Simulation summary

Within transition-state theory on optB88-vdW//r²SCAN+rVV10, the reaction Hf(NEtMe)4 → C12H31HfN4* + H* (by C-H scission, on the surface's metal atoms; Hf(NEtMe)4 = tetrakis(ethylmethylamido)hafnium) on Mo(110) + (2×1)-O(3-fold hollow) at θ = 1/2 (10 Pa gas pressure, 1.12 nm² cell) (remark: r2SCAN+rVV10 missed its lab check on sticking probabilities; assumes that the H is carried off; crowded by its periodic images; other bonds change too; with estimated vibrations) is found to have a log10 of net reaction events per site per second at 150 °C, disregarding competing reactions of 4.1, a log10 of net reaction events per site per second at 250 °C, disregarding competing reactions of 4.1, a log10 of net reaction events per site per second at 350 °C, disregarding competing reactions of 4.0 and a log10 of net reaction events per site per second at 450 °C, disregarding competing reactions of 4.0.